Within r²SCAN+rVV10, SrCsAsSe4(100) (space group P2_12_12_1) is found to have a surface energy of 0.21 J/m².
Within r2SCAN meta-GGA, AlBiSe2(01-18) (space group R-3m) is found to have a surface energy of 0.32 J/m².
Within r2SCAN meta-GGA, the (112) surface of Li5Ni4GaTi2O12 (space group C2) is found to have a surface energy of 1.34 J/m².
Within r²SCAN+rVV10, W2K3O7(001) (space group I4/mmm) is found to have a surface energy of 0.32 J/m².
Within DFT (PBEsol), ZnNiYSi2(114) (space group I-4m2) (no spin) is found to have a surface energy of 1.67 J/m².
Within r2SCAN meta-GGA, Sc7B10S2(0001) (space group P-6m2) is found to have a surface energy of 1.63 J/m².
Within r2SCAN meta-GGA, A15 IrMo3(110) is found to have a surface energy of 3.05 J/m².
BiMnSrH(103) (space group P4/nmm) was studied in r2SCAN meta-GGA (remark: may be polar), where its surface energy equals 0.69 J/m².
Within r²SCAN+rVV10, HgGeTe(01-12) (space group P3m1) is found to have a surface energy of 0.37 J/m².
The (110) surface of W3Ge (space group Pm-3n) was studied in r2SCAN meta-GGA, where its surface energy equals 2.30 J/m².
stannite-type SnZnAg2S4(001) was studied in r2SCAN meta-GGA, where its surface energy equals 0.38 J/m².
Within r2SCAN meta-GGA, rhombohedral TiBaO3(21-31) is found to have a surface energy of 1.21 J/m².
Within r2SCAN meta-GGA, Al6IrCo(11-20) (space group P-6m2) (no spin) is found to have a surface energy of 1.40 J/m².
As2O2Se(010) (space group P1) was studied in r²SCAN+rVV10, where its surface energy equals 0.14 J/m².
Within r2SCAN meta-GGA, Hg2SbAs2P(111) (space group P2_1) (remark: may be polar) is found to have a surface energy of 0.33 J/m².
Within r2SCAN meta-GGA, LaBaN4(20-3) (space group C2) is found to have a surface energy of 0.75 J/m².
Al2AuLi(100) (space group Fm-3m) was studied in r2SCAN meta-GGA, where its surface energy equals 0.52 J/m².
Ir3Co2Fe3(104) (space group P4mm) was studied in r2SCAN meta-GGA, where its surface energy equals 2.40 J/m².
Sn2PbGeTe4(11-1) (space group Cm) was studied in r²SCAN+rVV10, where its surface energy equals 0.38 J/m².
The (100) surface of TeO2 (space group P41212) was studied in r2SCAN meta-GGA, where its surface energy equals 0.35 J/m².
The (001) surface of NaLiInBi (space group P4/nmm) was studied in r2SCAN meta-GGA, where its surface energy equals 0.40 J/m².
The (10-12) surface of MgAlB4 (space group P6/mmm) was studied in r2SCAN meta-GGA, where its surface energy equals 2.16 J/m².
Within r2SCAN meta-GGA, Mg4Ni6Ge2O16As(010) (space group Cm) is found to have a surface energy of 1.53 J/m².
Ga2La2PbBaO8(001) (space group P2/m) was studied in r2SCAN meta-GGA, where its surface energy equals 0.62 J/m².